DFT results

AgSc<sub>31</sub>Se<sub>32</sub>S<sub>16</sub>(121) slab in P-1
functional: r2SCAN
surface energy per unit area: 0.51 J/m²

Ac3AlO6 in P21/c, (100) surface
functional: r2SCAN
surface energy per unit area: 0.77 J/m²

Ag2Nb3S6 in Cmc21, (001) surface, another cut
functional: r2SCAN
surface energy per unit area: 0.65 J/m²

Ti<sub>6</sub>Ru<sub>7</sub>Al(02-21) slab in R-3
functional: r2SCAN
surface energy per unit area: 3.01 J/m²

Cs₂AgAsTe₄(133) in Fddd, #70
functional: r2SCAN+rVV10
surface energy per unit area: 0.22 J/m²

CuBe<sub>4</sub>AlO<sub>6</sub>(11-20) slab in P6<sub>3</sub>/mmc
functional: r2SCAN+U
surface energy per unit area: 1.52 J/m²

SrCu<sub>2</sub>Al<sub>2</sub>(112) slab in I4/mmm
functional: r2SCAN
surface energy per unit area: 0.97 J/m²

Sc<sub>6</sub>Ta<sub>5</sub>Re<sub>3</sub>N<sub>16</sub>(001) slab in Amm2
functional: PBEsol
surface energy per unit area: 2.56 J/m²